Simulation summary

SrCu4Al8 (space group I4/mmm)
functional: r2SCAN meta-GGA
reflectance (450 nm): 71 %
reflectance (550 nm): 66 %
reflectance (633 nm): 65 %
reflectance (650 nm): 65 %

Hf2BiP (space group R3m)
functional: r2SCAN meta-GGA
reflectance (450 nm): 48 %
reflectance (550 nm): 52 %
reflectance (633 nm): 51 %
reflectance (650 nm): 51 %

Nb12InSb3 (space group Pmmm)
functional: r2SCAN meta-GGA
reflectance (450 nm): 55 %
reflectance (550 nm): 55 %
reflectance (633 nm): 57 %
reflectance (650 nm): 57 %

Sc4Ir2Ga (space group R-3m)
functional: r2SCAN meta-GGA
reflectance (450 nm): 39 %
reflectance (550 nm): 45 %
reflectance (633 nm): 46 %
reflectance (650 nm): 46 %